Simulation summary

When the gas-phase reaction BCl2(NiPr2) → BHCl2 + iPrN=CMe2 is calculated with PBE0-D3(BJ) (remark: not checked against measurements), the reaction enthalpy at 298 K is 199.4 kJ/mol and the reaction entropy at 298 K and 1 bar is 201 J/(mol K).